Ti in fcc Cu at the Σ = 11 symmetric tilt boundary, GB plane (113), rotation axis [1-10], one impurity atom per 0.85 nm² by DFT-r2SCAN (remark: not checked against measurements) → free-surface segregation energy from a substitutional site in bulk Cu (negative if bound) (solute left where the cleavage finds it) 0.29 eV